DFT results

With rev-vdW-DF2//r²SCAN+rVV10, we obtain for the reaction Ga(TMEDA)* + 3 F* → Ga vacancy + GaF3(TMEDA)(g) (TMEDA = tetramethylethylenediamine) at a top Ga atom (originally bonded to 6 F) on GaF3(01-12) at its sixfold site (2.01 nm² cell) (remark: not checked against measurements) a desorption energy of the etch product of 4.39 eV.
Calculations on the reaction ScBr3* → Sc vacancy + ScBr3(g) at a top Sc atom (originally bonded to 6 F) on ScF3(100) at its sixfold site (1.62 nm² cell) with RPBE//r²SCAN+rVV10 (remark: not checked against measurements; a state may be metastable; includes a rearrangement of the surface; the vacancy's form may be peculiar to r2SCAN+rVV10) yield a desorption energy of the etch product of 2.42 eV.